Calculated properties

hexagonal Zr4Re5Tc3 (P-6m2) by r2SCAN meta-GGA -> calculated bandgap 0.00 eV
tetragonal Mn2SbO6 (P42/mnm) by r2SCAN+U -> largest local moment 3.17 μ_B, volume magnetization μ0M 0.86 T, absolute value of the spin polarization at EF 100 %, ferromagnetic stabilization energy relative to the lowest competing magnetic order 30.4 meV per magnetic atom
cubic Hf4Os3Si (Im-3m) by r2SCAN meta-GGA -> formation energy per atom -0.56 eV/atom
orthorhombic RbSb2O3Br (Fmm2), element: Sb by r2SCAN+rVV10 -> range of ¹²¹Sb isomer shifts across sites 0.00 mm/s, quadrupole coupling eQV_zz of ¹²¹Sb 14.58 mm/s
Sr3Fe3O8 (Cm) by r2SCAN+U+rVV10 -> formation energy per atom -2.35 eV/atom
rhombohedral LuTaN2 (R3m) by r2SCAN meta-GGA -> formation energy per atom -1.60 eV/atom
Ba3NiRuSbO9 (P-3m1) by r2SCAN+U -> average volume per atom 13.9 Å3/atom
Sc4Rh7Ge6 (Im-3m) by DFT (PBE) -> formation energy per atom -0.92 eV/atom